Ba2ZrTiO6 (Fm-3m)
functional: PBE
volume: 14 Å³/atom

trinickel disulfide, (10-11) slab, with a thickness of about 8 Å
functional: PBEsol
DOS within ~0.2 eV of E$_{F}$: 0.561 states/eV per atom

CoNiSi$_{2}$ (P2$_{1}$), (001) slab, t$_{film}$ = 4.4 Å
functional: PBEsol
surface energy σ: 1.6 J/m²

Li$_{4}$Au$_{2}$SiSn (R3m)
functional: AM05
DOS within ~0.4 eV of E$_{F}$: 0.245 states/eV per atom

In$_{3}$Ga$_{2}$P$_{3}$As$_{2}$ (Imm2)
functional: PET-MAD-S 1.6 (machine-learned potential)
volume: 24 Å³/atom

Mg$_{2}$CdZnTe$_{4}$ (P3m1), neutral vacancy on the tellurium sublattice (V$_\text{Te}$) (next to 4 Mg), 32-atom host supercell
functional: PBEsol
average outward displacement of the defect's nearest neighbors: -0.346 Å
maximum host-atom displacement Δr$_{max}$: 0.528 Å

TiIrSi$_{2}$ (P2$_{1}$/m), neutral antisite iridium on the silicon sublattice (Ir$_\text{Si}$) (6-fold site), 32-atom host supercell
functional: r2SCAN
DOS within ~0.4 eV of E$_{F}$: 0.481 states/eV per atom

PtPdSi$_{2}$ (Pmc2$_{1}$), (010) slab, t$_{film}$ = 6.1 Å
functional: PBE
DOS within ~0.2 eV of E$_{F}$: 0.500 states/eV per atom

AgGaSeS (I212121)
functional: PBEsol
highest Γ-point phonon frequency of the simulation cell: 333.2 1/cm
energy of mixing ΔE$_{mix}$ (reference states: AgGaS$_{2}$ and AgGaSe$_{2}$, both in space group I-42d): 4.932 meV per atom

InScN$_{2}$ (Pna2$_{1}$), (010) slab, t$_{film}$ = 3.5 Å
functional: PBEsol
E$_{vac}$ − E$_{VBM}$: 4.5 eV

RuIr (R-3m), (11-20) slab, t$_{film}$ = 8.1 Å
functional: PBEsol
mean distance to the closest neighbouring atom: 2.570 Å
height difference between the highest and lowest nuclei in the film: 6.477 Å
shortest interatomic distance: 2.544 Å

rutile-type silica, neutral vacancy on the silicon sublattice (V$_\text{Si}$), 24-atom host supercell
functional: PBEsol
remark: doubtful: the moment doesn't fit the electron count, so bands are partly filled on this k-mesh
total spin moment per cell: 3.04 Bohr magnetons
max. atomic spin moment m$_{s}$: 0.421 Bohr magnetons